{"compound": "MoOCl2* → MoOCl* + Cl* on the Si-terminated tetragonal MoSi2(112) surface", "method": "RPBE//rev-vdW-DF2", "remark": "this method puts whole depositions too far uphill", "energy of reaction with all species adsorbed separately [eV]": -1.07}
{"compound": "gas-phase ion-pair formation e⁻ + NEtMe2 → (CH3)2NCHCH3⁺ + H⁻ + e⁻", "system": "parent molecule: ethyldimethylamine", "method": "CCSD(T)//ωB97X-D3(BJ)", "remark": "not checked against measurements", "thermochemical onset at 0 K [eV]": 8.26}
{"compound": "H-saturated Si(100)-2×1 (two H per dimer, one on each Si)", "system": "band of the Ru-C stretch of CH bonded to two C and Ru (mixed with the motion of the slab's own bonds; Ru-Si stretch of Si bonded to Ru and four Si; the lower in wavenumber of 2 such; one mode per cell) at the reacting site after the step Si-H* + RuCp2 → Si-Ru(C5H5)* + CpH, 1.2 nm² surface cell", "method": "r²SCAN+rVV10", "remark": "the product may have lower forms", "d_avg of the bonds involved in the stretching mode [Å]": 2.221, "interatomic force constant along the bond axis, from the Cartesian Hessian [eV/Å²]": 4.9}
{"compound": "clean InP(001)-2×4 with mixed dimers", "system": "neutral S atom on P's site, 2.77 nm² cell", "method": "HSE06-D3(BJ)//r²SCAN+rVV10", "remark": "r2SCAN+rVV10 missed its lab check; includes a rearrangement of the surface", "segregation energy from the seventh atomic layer to the fifth atomic layer (negative if favourable) [eV]": -0.17}
{"compound": "H_i in a-In-Ga-Zn-O (In:Ga:Zn = 1:3:2)", "system": "S7 (168-atom structural model)", "method": "HSE06 (relaxed in HSE06)", "remark": "a learned potential made the glass; not checked against measurements; the RPA puts such levels lower in energy", "(+1/-1) transition level below the conduction band minimum (most stable site for each charge state, hydride only for charge -1) [eV]": -0.37, "E_CBM − ε(+1/-1), each charge state in its own ground-state site [eV]": -0.12}
{"compound": "bare W(110) surface", "system": "reaction MoO2Cl2 → MoOCl2* + O* at a full inhibitor layer of pyridine (bound by pyridine → C5H4N* + ½ H2; 4.7 per nm²), less one molecule per cell,, surface cell area 1.48 nm²", "method": "optB88-vdW//r²SCAN+rVV10", "remark": "not checked against measurements; its electronic state is in doubt; the inhibitors move aside, over an unknown barrier; the top may be a constrained point on the way into the layer", "transition-state energy relative to the separated reactants [eV]": -1.29, "ΔE_TS, inhibited minus uninhibited surface, each at its best site [eV]": 3.00}
{"compound": "a single Ru adatom on Ta(110) with Ag in a quarter of its top layer", "method": "transition-state theory on RPBE with r²SCAN+rVV10's prefactor", "remark": "not checked against measurements; the added element's arrangement is assumed; the prefactor is assumed, and may be tenfold off", "k_ex per path, adatom ↔ surface atom (T = 25 °C) [s⁻¹]": 2.1e-11, "k_ex per path, adatom ↔ surface atom (T = 100 °C) [s⁻¹]": 9.2e-07, "k_ex per path, adatom ↔ surface atom (T = 250 °C) [s⁻¹]": 0.18, "k_ex per path, adatom ↔ surface atom (T = 400 °C) [s⁻¹]": 160}
{"compound": "beta-Ga2O3", "system": "cerium-on-gallium substitution (Ce_Ga), Wyckoff position 4i, 6-fold coordinated by O, average bond length 2.00 Å", "method": "DD-RSH-CAM", "remark": "less sure for a partly filled d or f shell; the host's gap may be too wide; not checked against measurements", "(1+/0) charge transition level above the VBM [eV]": 4.37, "(1+/0) charge transition level below the CBM [eV]": 1.38}
{"compound": "splitting of surface-bound MoF into adsorbed molybdenum and fluorine atoms on Mo(111)", "method": "optB88-vdW//rev-vdW-DF2", "remark": "this method puts whole depositions too far uphill", "energy of reaction with all species adsorbed separately [eV]": 0.27}
{"compound": "5-layer stack of H-MoTe2 in AbA CaC AbA CaC AbA stacking", "system": "stacking listed bottom to top, anions in uppercase", "method": "HSE06 on r²SCAN+rVV10 geometries", "remark": "not checked against measurements", "VBM at Γ relative to the vacuum level above [eV]": -5.165, "projected weight of the highest-energy valence band state on layer 1 from the bottom [%]": 5, "projected weight of the highest-energy valence band state on layer 2 from the bottom [%]": 24, "projected weight of the highest-energy valence band state on layer 3 from the bottom [%]": 42, "projected weight of the highest-energy valence band state on layer 4 from the bottom [%]": 24, "projected weight of the highest-energy valence band state on layer 5 from the bottom [%]": 5}
{"compound": "substitutional nitrogen impurity (N_O) in amorphous In-Ga-Zn-O of composition In:Ga:Zn = 5:1:6", "system": "O site, d(O–Zn) = 1.94, 1.97, 2.03 Å and d(O–In) = 2.10 Å in the defect-free cell", "method": "DFT-r2SCAN", "remark": "a learned potential made the glass; not checked against measurements, and a related check on crystals missed; the RPA puts such levels lower in energy; one site in one model; in a larger cell the conduction band may take its electrons", "(1+/1-) charge transition level below the CBM [eV]": 0.20}
{"compound": "interstitial H near the interface of SiO2 on Si(001) under 1.5% biaxial compression", "system": "8.3 Å into the Si from interface 1, bonded to 2 Si at charge +1, bonded to 1 Si at charge -1", "method": "DFT-HSE06", "remark": "one site in one model; this method missed its lab check", "+1/-1 trap level above the silicon valence band edge [eV]": 0.66, "E_c − E(+1/-1), Si [eV]": 0.28, "E(+1/-1) − E_V, with E_V of amorphous SiO2 [eV]": 4.19, "CTL (+1/-1) depth below the a-SiO2 CBM [eV]": 3.29}
{"compound": "amorphous In-Zn-O with In:Zn = 2:1", "system": "O atom (bonded to 3 In; 3.14 Å from the defect) at interstitial H (charge +1; as a hydroxyl; nearest metals In at 2.6 Å, Zn at 2.6 Å, In at 2.7 Å, In at 3.1 Å and In at 3.2 Å)", "method": "DFT-r2SCAN", "remark": "such values missed their lab check; a learned potential made the glass; includes a lasting rearrangement of the glass", "¹⁷O NMR quadrupolar coupling parameter C_Q [MHz]": -4.41, "asymmetry parameter of the nuclear quadrupole interaction": 0.66}
{"compound": "oxygen vacancy (V_O) in amorphous indium gallium oxide with In:Ga = 1:1", "system": "Δμ = 0 relative to ½O2, E_F = CBM, sample 2 with 180 atoms", "method": "HISS", "remark": "a learned potential made the glass; not checked against measurements", "formation energy E^f[X^q] of the lowest-energy site, q = 0 [eV]": 3.03}
{"compound": "gaseous C2HF5", "system": "name: pentafluoroethane", "method": "ωB97M-V//ωB97X-D3(BJ)", "remark": "unsure, as CCSD(T) disagrees", "vertical ionisation energy (VIE) [eV]": 13.32}
{"compound": "gas-phase reaction HfCl3Br → HfCl3 + Br", "method": "PBE0-D3(BJ)", "r(Hf-Br), leaving ligand, reactant geometry [Å]": 2.453, "total Wiberg-Mayer bond order to the leaving ligand": 1.11, "relaxed force constant of the bond that breaks [N/m]": 222, "total Bader charge of the departing ligand in the reactant complex [e]": -0.57, "D_e to unrelaxed fragments [kJ mol⁻¹]": 475}